Simulation summary

With PBEsol, we obtain for a neutral Ru-site vacancy (site 2 of 3) in TiRu₃P₂ (space group No. 26) (24-atom cell, from the pure elements) an E_form of 2.06 eV.
Calculations on a neutral Y-site vacancy (next to 4 Bi and 2 Se) in Y₅Bi₄Se (space group No. 87) (30-atom cell, from the pure elements) with WC (remark: doubtful: it includes the strain energy of another functional's geometry) yield an E_form of 2.71 eV.
Calculations on a neutral Sn vacancy in Ta2Fe3Sn (space group P63/mmc) (36-atom cell, from the pure elements) with r2SCAN yield an E_form of 2.47 eV.
With LDA, we obtain for a neutral P-on-Al antisite (site 1 of 2) in Ga₃Al₃PAs₅ (space group No. 25) (24-atom cell, from the pure elements) an E_form of 2.62 eV.
Calculations on a neutral Cd-site vacancy in Cd₂HgZnSe₄ (space group No. 38) (32-atom cell, from the pure elements) with r2SCAN+D4 yield an E_form of 3.36 eV.
With vdW-DF3-opt1, we obtain for a neutral Ti-on-Au antisite in Ti4AuInN2 (space group P-6m2) (32-atom cell, from the pure elements) (remark: doubtful: it includes the strain energy of another functional's geometry) an E_form of 0.75 eV.
With PET-OMat-S (machine-learned potential), we obtain for a neutral Cu-site vacancy in PtPd₄Cu₄ (space group No. 139) (27-atom cell, from the pure elements) an E_form of 1.42 eV.
Calculations on a neutral O-site vacancy in SrHfO₃ (space group No. 148) (30-atom cell, from the pure elements) with HSE06 (remark: doubtful: it includes the strain energy of another functional's geometry) yield an E_form of 6.73 eV.
With HSE06, we obtain for a neutral La-site vacancy (next to 2 Pd and 1 Pt) in La₈PtPd₅ (space group No. 82) (28-atom cell, from the pure elements) (remark: doubtful: it includes the strain energy of another functional's geometry) an E_form of 1.77 eV.
With MACE-MPA-0 (machine-learned potential), we obtain for a neutral H interstitial in Sr14CaMg (space group P4/mmm) (32-atom cell, from the pure elements) an E_form of -0.78 eV.
Calculations on neutral interstitial Ga in In₃Ga₂Sb₅ (space group No. 8) (30-atom cell, from the pure elements) with SOGGA (remark: doubtful: it includes the strain energy of another functional's geometry) yield an E_form of 1.04 eV.
With vdW-DF-C09, we obtain for a neutral Ti-on-Au antisite (next to 8 Au, 2 Ti and 2 Zr) in ZrTiAu₆ (space group No. 12) (32-atom cell, from the pure elements) (remark: doubtful: it includes the strain energy of another functional's geometry) an E_form of 0.08 eV.